Simulation summary

Calculations on a pair of substitutional W and Cl atoms on the Cu sublattice of copper (Cu) [Fm-3m] (108-site supercell, 4.55 Å apart, on lattice sites 4.37 Å apart, sharing 2 host neighbours) with r²SCAN yield a V_rel(pair) − ΣV_rel(isolated defects) of 0.1 Å3, a largest shift in position of any host atom of 0.11 Å, a W Bader charge of 0.56 e, a shortest tungsten-copper distance of 2.55 Å, an off-center displacement of W of 0.01 Å and a Cl Bader charge of -0.61 e.